A (100)-oriented surface of Ag2Zn8Ga in C2/m, no. 12 (slab thickness = 20.1 Å) was studied in r2SCAN+D3(BJ)-ATM, where its work function equals 4.21 eV.

A (001)-oriented surface of LaRh4Sn6 in I-42m, no. 121 (slab thickness = 9.6 Å) was studied in BLYP, where its work function equals 3.90 eV.

Within r2SCAN meta-GGA, the (100) surface of ZrCo2P2 in I4/mmm (5.5 Å film) (remark: doubtful) is found to have a work function of 4.51 eV.

Within r2SCAN meta-GGA, a (10-11)-oriented surface of WPd4 in R-3m, no. 166 (slab thickness = 9.5 Å) is found to have a work function of 4.70 eV.

The (001) surface of Nb2V2C3 in C2/m (5.0 Å film) was studied in GGA-PBEsol, where its work function equals 4.00 eV.

A (110)-oriented surface of TiTa2NbC4 in P4/mmm, no. 123 (slab thickness = 6.6 Å) was studied in r2SCAN meta-GGA, where its work function equals 3.44 eV.

Within rVV10, the (0001) surface of U2N3 in P-3m1 (17.0 Å film) is found to have a work function of 4.22 eV.

A (110) film of WIr (about 8 Å thick ({100} on the underlying cubic axes), with Pt for the outermost Ir) was studied in r2SCAN meta-GGA, where its work function equals 4.76 eV.